With RPBE + harmonic transition-state theory on rescaled rev-vdW-DF2 geometries and vibrations, we obtain for inward diffusion of N at the Ru(10-10) surface (the most weakly bound atom of an adsorbed layer of 4.3 N atoms/nm² (3 per cell), with the others left on the surface, from its most stable site up to 2.15 Å deep to that 2.15 to 4.3 Å deep) (remark: not checked against measurements) a decadic logarithm of the 200 °C rate coefficient in s⁻¹ of -9.3, a decadic logarithm of the 300 °C rate coefficient in s⁻¹ of -5.4 and a decadic logarithm of the 400 °C rate coefficient in s⁻¹ of -2.7.
With BEEF-vdW + harmonic transition-state theory on rescaled rev-vdW-DF2 geometries and vibrations, we obtain for inward diffusion of O at the Si-terminated C49-TiSi2(021) surface (axes a < c < b, 1.2 O atoms/nm², from its most stable site on the surface to that up to 2.37 Å deep) (remark: not checked against measurements; the real surface would probably be partly covered by its own adatoms; the saddle leads to a state with a displaced host atom) a decadic logarithm of the 200 °C rate coefficient in s⁻¹ of -16.2, a decadic logarithm of the 300 °C rate coefficient in s⁻¹ of -11.1 and a decadic logarithm of the 400 °C rate coefficient in s⁻¹ of -7.5.
With RPBE + harmonic transition-state theory on rescaled rev-vdW-DF2 geometries and vibrations, we obtain for inward diffusion of B at the W(110) surface (1.8 B atoms/nm², from its most stable site up to 2.15 Å deep to that 2.15 to 4.3 Å deep) (remark: not checked against measurements) a decadic logarithm of the 200 °C rate coefficient in s⁻¹ of -14.2, a decadic logarithm of the 300 °C rate coefficient in s⁻¹ of -9.4 and a decadic logarithm of the 400 °C rate coefficient in s⁻¹ of -6.0.
With rev-vdW-DF2 + harmonic transition-state theory, we obtain for O diffusion from a deeper to a shallower site at Si/Ti-terminated TiSi(210) (axes b < c < a, the most weakly bound atom of an adsorbed layer of 5.1 O atoms/nm² (5 per cell), with the others left on the surface, from its most stable site up to 2.15 Å deep to that on the surface) (remark: not checked against measurements; the saddle leads to a state with a displaced host atom) a decadic logarithm of the 200 °C rate coefficient in s⁻¹ of 7.6, a decadic logarithm of the 300 °C rate coefficient in s⁻¹ of 8.5 and a decadic logarithm of the 400 °C rate coefficient in s⁻¹ of 9.2.
With RPBE + harmonic transition-state theory on rescaled rev-vdW-DF2 geometries and vibrations, we obtain for outward diffusion of S at the Si-terminated TaSi2(10-12) surface (1.0 S atoms/nm², from its most stable site up to 2.15 Å deep to that on the surface) (remark: not checked against measurements; a host atom moved far off its site; metastable, as a structure with a displaced host atom lies over 1 eV lower; a lower route may have been missed) a decadic logarithm of the 200 °C rate coefficient in s⁻¹ of 7.0, a decadic logarithm of the 300 °C rate coefficient in s⁻¹ of 8.1 and a decadic logarithm of the 400 °C rate coefficient in s⁻¹ of 8.8.
Calculations on inward transport of nitrogen atoms at the (110)-oriented copper surface (N areal density 1.8 nm⁻², from the energetically preferred site in the top 2.15 Å to that 2.15–4.3 Å below the surface) with rev-vdW-DF2 + harmonic transition-state theory (remark: this method missed its lab check; a host atom moved far off its site; a whole plane shifted sideways, so it may depend on the slab's size) yield a decadic logarithm of the 200 °C rate coefficient in s⁻¹ of 1.4, a decadic logarithm of the 300 °C rate coefficient in s⁻¹ of 3.4 and a decadic logarithm of the 400 °C rate coefficient in s⁻¹ of 4.8.
Calculations on inward chlorine diffusion at MoSi₂(112) (tetragonal phase, Si-terminated) (Cl coverage 1.2 atoms/nm², from the most stable surface site to the most stable subsurface site up to 2.15 Å deep) with r2SCAN+rVV10 + harmonic transition-state theory on rescaled rev-vdW-DF2 geometries and vibrations (remark: not checked against measurements; a lower route may have been missed; rough, as the saddle is mainly a motion of other atoms; the saddle leads to a state with a displaced host atom) yield a decadic logarithm of the 200 °C rate coefficient in s⁻¹ of -84.7, a decadic logarithm of the 300 °C rate coefficient in s⁻¹ of -67.9 and a decadic logarithm of the 400 °C rate coefficient in s⁻¹ of -56.1.
Calculations on outward diffusion of S at the Si-terminated ZrSi2(021) surface (axes c < a < b, 1.6 S atoms/nm², from its most stable site up to 2.58 Å deep to that on the surface) with rev-vdW-DF2 + harmonic transition-state theory (remark: not checked against measurements; metastable, as a structure with a displaced host atom lies over 1 eV lower) yield a decadic logarithm of the 200 °C rate coefficient in s⁻¹ of 10.3, a decadic logarithm of the 300 °C rate coefficient in s⁻¹ of 10.7 and a decadic logarithm of the 400 °C rate coefficient in s⁻¹ of 11.1.
Calculations on near-surface B out-diffusion in Rh(100) (1.7 × 10¹⁴ B atoms/cm², migration from the most favorable site 2.15–4.3 Å deep to the most favorable one no deeper than 2.15 Å) with r2SCAN+rVV10 + harmonic transition-state theory on rescaled rev-vdW-DF2 geometries and vibrations (remark: not checked against measurements) yield a decadic logarithm of the 200 °C rate coefficient in s⁻¹ of -7.0, a decadic logarithm of the 300 °C rate coefficient in s⁻¹ of -3.4 and a decadic logarithm of the 400 °C rate coefficient in s⁻¹ of -0.9.
With rev-vdW-DF2 + harmonic transition-state theory, we obtain for F migration toward the interior of Ti₅Si₃ at its Si/Ti-terminated (0001) facet (F coverage 4.2 nm⁻² (2 per cell), least strongly bound atom, lowest-energy adsorption site → lowest-energy subsurface site (depth ≤ 2.15 Å), others stay on the surface) (remark: not checked against measurements; the saddle leads to a state with another adatom moved) a decadic logarithm of the 200 °C rate coefficient in s⁻¹ of -4.6, a decadic logarithm of the 300 °C rate coefficient in s⁻¹ of -1.7 and a decadic logarithm of the 400 °C rate coefficient in s⁻¹ of 0.4.
With transition-state theory on r2SCAN+rVV10, we obtain for the reaction Si-O + CH3OH → Si-OCH3 + H-O of one molecule with one Si-O bond in organosilicate glass (SiCOH) with one methyl group to each Si (modelled as Si22C22O33H66) (at one 1.63 Å bond picked as typical, with the attacked Si bonded to 3 O and 1 C, and the leaving O to 2 Si at an angle of 148° to the bond) (remark: not checked against measurements; the glass is a bond-switching model; may be several orders of magnitude too high; no tunnelling or back reaction) a log10 of the first-order rate constant in s⁻¹ at 25 °C for a molecule adjacent to the bond of -17.8 and a log₁₀ of the pseudo-first-order rate constant per bond in s⁻¹, in equilibrium with gas at 1 bar and 25 °C of -21.0.
With RPBE + harmonic transition-state theory on rescaled rev-vdW-DF2 geometries and vibrations, we obtain for inward diffusion of H at the Al-terminated Al3Ti(110) surface (the most weakly bound atom of an adsorbed layer of 10.0 H atoms/nm² (7 per cell), with the others left on the surface, from its most stable site up to 2.15 Å deep to that 2.15 to 5 Å deep, no tunneling) (remark: not checked against measurements) a decadic logarithm of the 200 °C rate coefficient in s⁻¹ of 2.9, a decadic logarithm of the 300 °C rate coefficient in s⁻¹ of 4.7 and a decadic logarithm of the 400 °C rate coefficient in s⁻¹ of 6.0.
Calculations on the reaction Si-H + HBr → Si-Br + H2 of one molecule with one Si-H bond in hydrogenated amorphous silicon carbonitride (SiCN:H) with 21% H (modelled as Si46N32C26H28) (at one 1.5 Å bond picked as typical, with the attacked Si bonded to H at 1.50, C at 1.82, C at 1.84 and C at 1.88 Å, and the leaving H to 1 Si) with transition-state theory on r2SCAN+rVV10 (remark: not checked against measurements; the glass is a bond-switching model; other bonds change too; this glass's gap and easiest reactions may be those of defects; may be several orders of magnitude too high; no tunnelling or back reaction) yield a log10 of the first-order rate constant in s⁻¹ at 25 °C for a molecule adjacent to the bond of 7.0 and a log₁₀ of the pseudo-first-order rate constant per bond in s⁻¹, in equilibrium with gas at 1 bar and 25 °C of -19.2.
Calculations on the reaction Si-H + H2 → Si-H + H2 of one molecule with one Si-H bond in silicon-rich hydrogenated amorphous silicon nitride (SiN:H) with 13% H (modelled as Si52N56H16) (at one 1.48 Å bond picked for a low product, with the attacked Si bonded to 2 H and 2 N, and the leaving H to 1 Si) with transition-state theory on r2SCAN+rVV10 (remark: not checked against measurements; the glass is a bond-switching model; other bonds change too; may be several orders of magnitude too high; no tunnelling or back reaction) yield a log10 of the first-order rate constant in s⁻¹ at 25 °C for a molecule adjacent to the bond of -30.3 and a log₁₀ of the pseudo-first-order rate constant per bond in s⁻¹, in equilibrium with gas at 1 bar and 25 °C of -36.0.
With r2SCAN+rVV10 + harmonic transition-state theory on rescaled rev-vdW-DF2 geometries and vibrations, we obtain for B migration toward the interior of RhAl at its Al/Rh-terminated (110) facet (B coverage 1.3 atoms/nm², from the most stable surface site to the most stable subsurface site up to 2.15 Å deep) (remark: not checked against measurements; run without spin, though it may be magnetic) a decadic logarithm of the 200 °C rate coefficient in s⁻¹ of 1.2, a decadic logarithm of the 300 °C rate coefficient in s⁻¹ of 3.2 and a decadic logarithm of the 400 °C rate coefficient in s⁻¹ of 4.6.
Calculations on inward transport of fluorine atoms at the (0001)-oriented titanium surface (F coverage 1.9 atoms/nm², from the most stable surface site to the most stable subsurface site up to 2.15 Å deep) with BEEF-vdW + harmonic transition-state theory on rescaled rev-vdW-DF2 geometries and vibrations (remark: not checked against measurements; magnetic, but relaxed without spin) yield a decadic logarithm of the 200 °C rate coefficient in s⁻¹ of -17.2, a decadic logarithm of the 300 °C rate coefficient in s⁻¹ of -12.0 and a decadic logarithm of the 400 °C rate coefficient in s⁻¹ of -8.3.
Calculations on the reaction La-O + H2 → La-H + H-O of one molecule with one La-O bond in La₂O₃ in non-crystalline form (one representative bond, d(La–O) = 2.41 Å, forming ∠La–O–La = 104° and 122°, attacked La bound to 7 O, leaving O to 3 La) with transition-state theory on r2SCAN+rVV10 (remark: not checked against measurements; a learned potential made the glass; other bonds change too; the search is unsure in glasses with a metal; the attacked bond doesn't fully break; the product is barely a minimum; no tunnelling or back reaction) yield a log10 of the first-order rate constant in s⁻¹ at 400 °C for a molecule adjacent to the bond of 10.1 and a log10 of the first-order rate constant in s⁻¹ at 900 °C for a molecule adjacent to the bond of 11.2.
With RPBE + harmonic transition-state theory on rescaled rev-vdW-DF2 geometries and vibrations, we obtain for F migration toward the interior of CoAl at its Al/Co-terminated (110) facet (F coverage 4.4 nm⁻² (3 per cell), least strongly bound atom, lowest-energy adsorption site → lowest-energy subsurface site (depth ≤ 2.15 Å), others stay on the surface) (remark: not checked against measurements) a decadic logarithm of the 200 °C rate coefficient in s⁻¹ of -36.0, a decadic logarithm of the 300 °C rate coefficient in s⁻¹ of -27.6 and a decadic logarithm of the 400 °C rate coefficient in s⁻¹ of -21.6.
With transition-state theory on r2SCAN+rVV10, we obtain for the reaction Nb-O + H2S → Nb-SH + H-O of one molecule with one Nb-O bond in Nb₂O₅ in non-crystalline form (one bond chosen for a low-lying TS, d(Nb–O) = 3.39 Å, ∠Nb–O–Nb = 113° and 134° from this bond, 5 O on the attacked Nb, 2 Nb on the leaving O) (remark: not checked against measurements; a learned potential made the glass; other bonds change too; the search is unsure in glasses with a metal; rough, as the saddle's unstable mode wasn't resolved; the attacked bond doesn't fully break; a higher saddle may lie on the way; no tunnelling or back reaction) a log10 of the first-order rate constant in s⁻¹ at 400 °C for a molecule adjacent to the bond of 11.4 and a log10 of the first-order rate constant in s⁻¹ at 900 °C for a molecule adjacent to the bond of 12.0.
With RPBE + harmonic transition-state theory on rescaled rev-vdW-DF2 geometries and vibrations, we obtain for penetration of atomic nitrogen into the silicon-terminated (101̄2) surface of NbSi₂ (9.8 nitrogen adatoms per square nanometer (10 per cell), all left on the surface but the most weakly bound, which moves from its best buried site no deeper than 2.15 Å to its best site 2.15 to 4.3 Å deep) (remark: not checked against measurements; the layer reconstructs the surface, and other reconstructions may be lower) a decadic logarithm of the 200 °C rate coefficient in s⁻¹ of -6.4, a decadic logarithm of the 300 °C rate coefficient in s⁻¹ of -3.0 and a decadic logarithm of the 400 °C rate coefficient in s⁻¹ of -0.6.
With rev-vdW-DF2 + harmonic transition-state theory, we obtain for nitrogen ingress at the stepped (211) face of iridium (N coverage 9.6 nm⁻² (7 per cell), least strongly bound atom, lowest-energy adsorption site → lowest-energy subsurface site (depth ≤ 2.15 Å), others stay on the surface) (remark: not checked against measurements; metastable, as a structure with two adatoms bonded lies lower) a decadic logarithm of the 200 °C rate coefficient in s⁻¹ of -3.7, a decadic logarithm of the 300 °C rate coefficient in s⁻¹ of -0.8 and a decadic logarithm of the 400 °C rate coefficient in s⁻¹ of 1.3.
Calculations on H out-diffusion at Al-terminated NiAl(100) (1.5 hydrogen atoms nm⁻², deeper (2.15–4.3 Å) to shallow (≤ 2.15 Å) subsurface site, each the most stable in its range, no quantum tunneling) with RPBE + harmonic transition-state theory on rescaled rev-vdW-DF2 geometries and vibrations (remark: not checked against measurements) yield a decadic logarithm of the 200 °C rate coefficient in s⁻¹ of 8.8, a decadic logarithm of the 300 °C rate coefficient in s⁻¹ of 9.6 and a decadic logarithm of the 400 °C rate coefficient in s⁻¹ of 10.1.